DFT results

An oxygen vacancy defect (VO) in rutile TiO2 (space group P4_2/mnm) (net spin 0 μB at charge +2 and 1 μB at charge +1) was studied in HSE06 (remark: depends on the cell's size; the host also self-traps holes; such energies were too low in their lab check), where its classical (Franck-Condon) emission energy for radiative hole capture at charge +1 equals 2.14 eV. Within HISS, sulfur incorporated on the oxygen sublattice neighboring a gallium vacancy defect (SO–VGa) in monoclinic Ga2O3 (on the Ga site with 4 O neighbours at a mean 1.84 Å and the O site with 3 Ga neighbours at a mean 1.87 Å, net spin 1 μB at charge +2 and 0 μB at charge +1, in a metastable form at charge +1) (remark: it has rearranged away from the named sites; one charge is never the lowest (negative U); the same atoms are lower as another defect; the host also self-traps holes; such values missed their lab check) is found to have a classical (Franck-Condon) emission energy for radiative hole capture at charge +1 of 1.93 eV. Within HISS, silicon incorporated on the gallium sublattice neighboring a fluorine interstitial defect (Si_Ga–F_i) in InGaZnO4 (space group P2/m) (with its cations ordered, net spin 2 μB at charge +2 and 1 μB at charge +1) (remark: the same atoms are lower as another defect; the pair isn't bound at some charges; such values missed their lab check) is found to have a photon energy of vertical emission on electron capture at charge +2, if radiative of 1.94 eV and a vertical valence-band-to-defect transition energy, initial charge +2 of 2.10 eV. Within r2SCAN, interstitial W in monoclinic HfO2 (space group P21/c) (net spin 0 μB at charge +2 and 1 μB at charge +1) (remark: the host also self-traps holes; such energies were too low in their lab check) is found to have a classical (Franck-Condon) emission energy for radiative hole capture at charge +1 of 1.85 eV and a vertical valence-band-to-defect transition energy, initial charge +2 of 4.37 eV. Scandium incorporated on the gallium sublattice neighboring a fluorine interstitial defect (Sc_Ga–F_i) in wurtzite GaN (space group P6_3mc) (net spin 1 μB at charge 0 and 0 μB at charge -1) was studied in DD-r²SCAN (remark: one charge is never the lowest (negative U); such values missed their lab check), where its photon energy of vertical emission on electron capture at charge 0, if radiative equals 0.89 eV and its vertical valence-band-to-defect transition energy, initial charge 0 equals 2.81 eV. P on C's site next to interstitial C in 4H-SiC (space group P63mc) (on the quasi-cubic site of C, net spin 1 μB at charge +2 and 0 μB at charge +1, in a metastable form at charge +1) was studied in HISS (remark: the pair isn't bound at some charges; such values missed their lab check), where its photon energy of vertical emission on electron capture at charge +2, if radiative equals 1.70 eV, its vertical photoionisation energy for electron release from charge state +1 equals 2.78 eV, its classical (Franck-Condon) emission energy for radiative hole capture at charge +1 equals 0.90 eV and its vertical valence-band-to-defect transition energy, initial charge +2 equals 1.98 eV. C on O's site next to a vacancy of O in α-quartz SiO2 (space group P3221) (net spin 0 μB at charge +2 and 1 μB at charge +1) was studied in HSE06 (remark: an unsure charge correction; such energies were too low in their lab check), where its photon energy of vertical emission on electron capture at charge +2, if radiative equals 5.43 eV and its vertical valence-band-to-defect transition energy, initial charge +2 equals 2.40 eV. Osmium incorporated on the titanium sublattice (OsTi) in tetragonal SrTiO3 (net spin 2 μB at charge +2 and 3 μB at charge +1) was studied in DD-r²SCAN (remark: depends on the cell's size; may include a distortion of the host itself; such values missed their lab check), where its photon energy of vertical emission on electron capture at charge +2, if radiative equals 1.45 eV, its vertical photoionisation energy for electron release from charge state +1 equals 3.24 eV, its classical (Franck-Condon) emission energy for radiative hole capture at charge +1 equals 0.52 eV and its vertical valence-band-to-defect transition energy, initial charge +2 equals 2.30 eV. Within HISS, Mg on In's site next to a vacancy of In in bixbyite In2O3 (space group Ia-3) (on the In site with 6 O neighbours at a mean 2.18 Å and the In site with 6 O neighbours at a mean 2.19 Å, net spin 2 μB at charge 0 and 1 μB at charge -1) (remark: the host also self-traps holes; such values missed their lab check) is found to have a classical (Franck-Condon) emission energy for radiative hole capture at charge -1 of 0.44 eV. Within HSE06, a native oxygen interstitial (O_i) in m-ZrO2 (net spin 1 μB at charge -1 and 0 μB at charge -2) (remark: one charge is never the lowest (negative U); the host also self-traps holes; such energies were too low in their lab check) is found to have a classical (Franck-Condon) emission energy for radiative hole capture at charge -2 of 0.54 eV and a vertical valence-band-to-defect transition energy, initial charge -1 of 3.95 eV. Magnesium incorporated on the hafnium sublattice neighboring an oxygen vacancy defect (MgHf–VO) in ordered Hf0.5Zr0.5O2 (space group Pc) (on the O site with 2 Hf + 1 Zr neighbours at a mean 2.11 Å, net spin 1 μB at charge -1 and 0 μB at charge -2, in a metastable form at charge -2) was studied in r2SCAN (remark: the host also self-traps holes; such energies were too low in their lab check), where its classical (Franck-Condon) emission energy for radiative hole capture at charge -2 equals 3.16 eV. Within HSE06, an aluminum substitutional neighboring an indium substitutional (AlSi–InSi) in diamond cubic Si (net spin 0 μB at charge 0 and 1 μB at charge -1) (remark: such energies were too low in their lab check) is found to have a photon energy of vertical emission on electron capture at charge 0, if radiative of 0.25 eV, a vertical photoionisation energy for electron release from charge state -1 of 0.70 eV, a classical (Franck-Condon) emission energy for radiative hole capture at charge -1 of 0.44 eV and a vertical valence-band-to-defect transition energy, initial charge 0 of 0.89 eV.